DFT results

crystal; system; theory; remark; result
tetragonal-phase Hf0.75Zr0.25O2 with space group P42/nmc; stress-free, one quasi-random Hf24Zr8O64 cell; r2SCAN+rVV10; "this method missed its lab check; functionals disagree widely"; "ε_r^S (static, mean) 68.9; ε_min^S (static, smallest principal value) 17.2; second-largest principal static permittivity at constant strain 93.3; maximum principal static dielectric constant, strain-clamped 96.2"
monoclinic (P21/c) HfO2 with Sc on 3.12% of the cation sites and F on 1.56% of the anion sites; stress-free, one quasi-random Hf31ScO63F cell; PBEsol; -; "ε_r^S (static, mean) 18.0; ε_min^S (static, smallest principal value) 14.9; second-largest principal static permittivity at constant strain 18.7; maximum principal static dielectric constant, strain-clamped 20.5"
monoclinic (P21/c) HfO2 with Al on 6.25% of the cation sites and Nb on 6.25% of the cation sites; stress-free, one quasi-random Hf28Al2Nb2O64 cell; HSE06; -; "ε_r^S (static, mean) 18.2; ε_min^S (static, smallest principal value) 15.2; second-largest principal static permittivity at constant strain 18.8; maximum principal static dielectric constant, strain-clamped 20.5"
monoclinic (P21/c) Hf0.5Zr0.5O2 with Y on 12.5% of the cation sites and compensating vacancies on 3.12% of the O sites; clamped to the polar phase's (111) plane at +2% biaxial strain, in its own lowest orientation, one quasi-random Hf14Zr14Y4O62 cell; r2SCAN+rVV10; not checked against measurements; "ε_r^S (static, mean) 19.2; static permittivity normal to the film at fixed strain, with its long axis at about 55° to the film's normal, its twofold axis at about 55° to the film's normal and the normal within its obtuse angle 19.6; tr(ε_∞)/3 4.70; ε_min^S (static, smallest principal value) 16.9; second-largest principal static permittivity at constant strain 19.7; maximum principal static dielectric constant, strain-clamped 20.9"
polar orthorhombic (Pca21) ZrO2 with Gd on 6.25% of the cation sites and Ta on 6.25% of the cation sites; stress-free, one quasi-random Zr28Gd2Ta2O64 cell; r2SCAN; -; "ε_r^S (static, mean) 26.6; static k value along the long a-axis at fixed strain 22.3; static dielectric tensor component ε_22 at constant strain 29.1; ε_cc(0) at fixed strain, c being the polar axis 28.4"
Ba-doped m-ZrO2 (P21/c), 3.12 cat% Ba, with 1.56% compensating O vacancies; clamped to the polar phase's (001) plane at +2% biaxial strain, in its own lowest orientation, one quasi-random Zr31BaO63 cell; r2SCAN; not checked against measurements; "ε_r^S (static, mean) 20.5; ε_r,⊥ (static, clamped), long axis and twofold axis in the film's plane 22.7; tr(ε_∞)/3 4.81; ε_min^S (static, smallest principal value) 17.4; second-largest principal static permittivity at constant strain 21.2; maximum principal static dielectric constant, strain-clamped 22.8"
Gd-doped m-ZrO2 (P21/c), 6.25 cat% Gd, with 1.56% compensating O vacancies; clamped to the polar phase's (001) plane at -2% biaxial strain, in its own lowest orientation, one quasi-random Zr30Gd2O63 cell; PBEsol; not checked against measurements; "ε_r^S (static, mean) 19.3; static permittivity normal to the film at fixed strain, with its long axis along the film's normal and its twofold axis in the film's plane 16.7; tr(ε_∞)/3 5.24; ε_min^S (static, smallest principal value) 16.5; second-largest principal static permittivity at constant strain 20.1; maximum principal static dielectric constant, strain-clamped 21.4"
Sr-doped polar orthorhombic ZrO2 (Pca2₁) with Sr on 3.12% of cation sites and charge-compensating vacancies on 1.56% of O sites; (111) film at 0% biaxial strain, one quasi-random Zr31SrO63 cell; r2SCAN; not checked against measurements; "ε_r^S (static, mean) 26.0; out-of-plane static dielectric constant at fixed strain 26.5; tr(ε_∞)/3 4.97; static k value along the long a-axis at fixed strain 22.1; static dielectric tensor component ε_22 at constant strain 27.4; ε_cc(0) at fixed strain, c being the polar axis 28.5"
polar orthorhombic (Pca21) ZrO2 with Lu on 12.5% of the cation sites and Nb on 12.5% of the cation sites; stress-free, one quasi-random Zr24Lu4Nb4O64 cell; r2SCAN+rVV10; -; "ε_r^S (static, mean) 26.4; static k value along the long a-axis at fixed strain 22.5; static dielectric tensor component ε_22 at constant strain 28.6; ε_cc(0) at fixed strain, c being the polar axis 28.2"
aluminum and fluorine co-doped monoclinic HfO2 (P21/c) with cation-site and anion-site dopant fractions of 12.5% and 6.25% respectively; stress-free, one quasi-random Hf28Al4O60F4 cell; PBEsol; -; "ε_r^S (static, mean) 17.6; ε_min^S (static, smallest principal value) 14.9; second-largest principal static permittivity at constant strain 18.2; maximum principal static dielectric constant, strain-clamped 19.8"
tetragonal (P42/nmc) ZrO2 doped with 12.5 cation% Si clustered on neighboring cation sites; stress-free, Zr28Si4O64 cell; r2SCAN; "the same calculation in r2SCAN+rVV10 missed its lab check; the tetragonal cell is distorted, and is tetragonal only on average"; "ε_r^S (static, mean) 34.1; ε_min^S (static, smallest principal value) 20.6; second-largest principal static permittivity at constant strain 37.4; maximum principal static dielectric constant, strain-clamped 44.2"
monoclinic (P21/c) ZrO2 with La on 12.5% of the cation sites and compensating vacancies on 3.12% of the O sites; clamped to the polar phase's (001) plane at 0% biaxial strain, in its own lowest orientation, one quasi-random Zr28La4O62 cell; LDA; not checked against measurements; "ε_r^S (static, mean) 20.1; static permittivity normal to the film at fixed strain, with its long axis along the film's normal and its twofold axis in the film's plane 17.7; tr(ε_∞)/3 5.20; ε_min^S (static, smallest principal value) 17.7; second-largest principal static permittivity at constant strain 20.6; maximum principal static dielectric constant, strain-clamped 22.2"